First-principles data

## •In≡P2O dangling bond with an added H, near the HfO2/InP(001) interface with In termination, 1.0 Å into InP from its cation-terminated (001) underside, which forms interface 2 with HfO2
r2SCAN results
remark: one site in one model; a lower structure may be missing; not checked against measurements
ΔE_b (positive if bound) with respect to H_i 6.1 Å deep in the InP, E_F at midgap(InP): -0.06 eV
E_bind(H) w.r.t. H_i 6.1 Å into InP, positive if bound, E_F at CBM(InP): 0.90 eV